Calculated properties

Q: What does HSE06 give for ScBr2I (C2/m) (on the lattice of TlBr2I)?
A: The calculated lowest direct band-gap energy E_dir is 0.610 eV.

Task: estimate the HSE06 result for Be4CdS2Se3 (Imm2) (-3% [010] uniaxial strain).
Answer: calculated lowest direct band-gap energy E_dir 2.889 eV

Q: What does r2SCANh give for tetragonal perovskite PTO?
A: The calculated lowest direct band-gap energy E_dir is 3.837 eV.

Task: estimate the AM05 result for zinc cadmium telluride (ZnCd3Te4) (Pmm2).
Answer: calculated lowest direct band-gap energy E_dir 0.832 eV